Computed values

formula  symmetry  method  remark  highest optical phonon frequency at Γ [cm^-1]
hexagonal YNi6Ge6  P6/mmm  PET-OMat-S (machine-learned potential)  without LO-TO splitting  303
tetragonal TiV2  I4/mmm  GGA-PBEsol  without LO-TO splitting  267
tetragonal Ni7GaP2  I4/mmm  GGA-PBEsol  without LO-TO splitting  405
orthorhombic Fe2Ni  Pnma  PET-OMat-S (machine-learned potential)  without LO-TO splitting  293
Ti4VGa5  P4/mmm  SevenNet-0 (machine-learned potential)  without LO-TO splitting  226
trigonal CaAg2S2  P-3m1  SevenNet-0 (machine-learned potential)  without LO-TO splitting  252
tetragonal RbCuFCl2  I4/mcm  PET-MAD-S 1.6 (machine-learned potential)  without LO-TO splitting  415
rhombohedral CsScS2  R3m  GGA-PBEsol  without LO-TO splitting  319